{"formula": "YGaAlSi", "sg": "Cmcm", "xc": "r2SCAN meta-GGA", "calculated VBM–CBM gap [eV]": 0.00}
{"formula": "AlBAs2", "sg": "I-42d", "xc": "HSE06 hybrid DFT", "calculated VBM–CBM gap [eV]": 1.43}